Computed values

We ran r2SCAN on tetragonal Y6Ru4ZnCd (No. 123) (superlattice period 1 + 1) (remark: doubtful: differences from other cells or methods may come from unequal k-meshes, smearings or other settings) and found that its mean distance from Zn to its 14 nearest neighbours is 3.244 Å and its mean distance from Cd to its 14 nearest neighbours is 3.406 Å.